Computed values

TlCaTmBr6 (P-31c) | r2SCAN+rVV10 | average electron effective mass: 1.20 m₀
Zr3Ni4Si4 (Immm) | r2SCAN | PDOS(EF) of zirconium 4d orbitals per eV per atom of Zr: 0.22 | PDOS(EF) of nickel 3d orbitals per eV per atom of Ni: 0.25 | PDOS(EF) of silicon 3p orbitals per eV per atom of Si: 0.10
C10H20CuN2O4 (P1) | r2SCAN+rVV10 | opposite-spin valence band edge below the VBM: 0.63 eV | opposite-spin CBM relative to the overall CBM: 2.24 eV
Sr2Au2SbP (P-6m2) | r2SCAN+rVV10 | E_f: -0.97 eV atom⁻¹
Cs2SeI6 (Fm-3m) | r2SCAN+rVV10 | V/N: 41.7 Å3/atom
La8Ga2Al (Immm) | r2SCAN | real permittivity ε′ at 633 nm: -11 | imaginary part of the dielectric constant at a wavelength of 633 nm: 25
La3Rh2IrSn3 (P-62m) | r2SCAN | N(EF) with SOC: 0.77 per eV per atom
CaCu9Al4 (I4/mcm) | r2SCAN | imaginary part of the dielectric constant due to interband transitions at 3 eV: 9.2 | imaginary part of the dielectric constant due to interband transitions at 5 eV: 5.3
Rb2K3InPb8 (R-3m) | r2SCAN shifted to the HSE06 gap | theoretical onset–gap separation (E_onset − E_gap): 0.14 eV | direct absorption edge (α = 10 μm⁻¹): 0.56 eV | coefficient of direct absorption for 589 nm light: 60 per μm | ideal solar conversion efficiency of a 0.5 micron thick PV cell without phonon-assisted absorption: 2.1 %
MnCo2 (Cmcm) | r2SCAN | shear modulus μ: 110 GPa | Young's modulus (Y): 274 GPa | Poisson ratio (ν): 0.24 | ρ: 8.17 g/cm^3 | bulk modulus: 175 GPa | universal elastic anisotropy index: 0.65
Ca4Si2O7F2 (P21/c) | r2SCAN | B/G: 1.81 | longitudinal elastic wave velocity (vl): 7.37 km s⁻¹ | transverse sound velocity: 4.15 km s⁻¹ | vm: 4.62 km s⁻¹ | T_Debye: 577 K | minimal lattice thermal conductivity (k_min): 1.5 W/m-K
MgZr3Pd12 (P4/mmm) | r2SCAN | stiffness matrix element C11: 252 GPa | stiffness matrix element C12: 132 GPa | stiffness matrix element C13: 132 GPa | stiffness matrix element C33: 240 GPa | stiffness matrix element C44: 97.0 GPa | stiffness matrix element C66: 97.4 GPa
CaLa2Mg9 (R-3m) | r2SCAN | 5d-projected electron count per La site in the occupied bands: 2.9 | lanthanum 5d band centre (filled states only, Fermi level at zero): -1.10 eV | 4f-projected electron count per La site in the occupied bands: 0.1 | lanthanum 4f band centre (filled states only, Fermi level at zero): -0.63 eV
Fe6NiIr (Cmmm) | r2SCAN | imaginary part of the dielectric constant due to interband transitions at 0.5 eV: 80 | imaginary part of the dielectric constant due to interband transitions at 0.75 eV: 63 | imaginary part of the dielectric constant due to interband transitions at 1 eV: 37 | imaginary part of the dielectric constant due to interband transitions at 1.25 eV: 32 | imaginary part of the dielectric constant due to interband transitions at 1.5 eV: 24 | imaginary part of the dielectric constant due to interband transitions at 2 eV: 20
MgZrNi2Sb2 (I-42d) | r2SCAN | average Bader volume of Mg: 6.0 Å^3 | average Bader volume of Zr: 14.7 Å^3 | average Bader volume of Ni: 17.1 Å^3 | average Bader volume of Sb: 28.7 Å^3
Ca5As3F (I4/mcm) | r2SCAN | average Bader volume of Ca: 14.6 Å^3 | average Bader volume of As: 42.4 Å^3 | average Bader volume of F: 14.9 Å^3